First-principles data

| Crystal | Symmetry | System | Functional | Remark | Result |
|---|---|---|---|---|---|
| Ni2Ta3 | I4/mmm | neutral Ta vacancy (13-fold site), supercell size: 25 atoms, chemical potential limit: Ta-rich | hybrid DFT (HSE06) | doubtful: it includes the strain energy of another functional's geometry | formation energy 3.8 eV |
| Al3GaMg2O8 | R3m | N-for-O substitution (next to 3 Al and 1 Mg), 1 of 32 replaced | SevenNet-l3i5 (machine-learned potential) | - | substitution energy 6.0 eV |
| W2V2BC3 | Cm | - | DFT (r2SCAN) | doubtful: the cell and its end members may not have kept one structure | energy of mixing from VWB2 and VWC2 in the Amm2 structure 382.0 meV/atom |
| SrGeN2 | P21/c | neutral Li at an interstitial site, 32 atoms per supercell | DFT (r2SCAN) | - | net spin moment of the cell 1 μB; largest spin moment on one atom 0.211 μB |
| PbO2 | Pnma | Cd substituting for Pb, 25% Cd | DFT (r2SCAN) | - | lattice constant a 8.076 Å; lattice constant b 3.522 Å; lattice constant c 5.512 Å; mean distance from the doped site to its 7 nearest neighbours 2.292 Å; change in volume per atom -2.042 % |
| L1₂-ordered AgPt3 | - | Ca-for-Ag substitution, 1 of 8 replaced | BEEF-vdW | - | density of states within about 0.4 eV of the Fermi level 0.865 states/eV per atom |
| TaWMo2S8 | Pm | neutral W-on-Mo antisite (site 2 of 2), 24-atom cell, from the pure elements | r2SCAN+D3(BJ) | - | formation energy 0.2 eV |
| Ca2PdCu4Ge3 | P-4m2 | - | DFT (PBEsol) | - | density of states within about 0.4 eV of the Fermi level 0.407 states/eV per atom |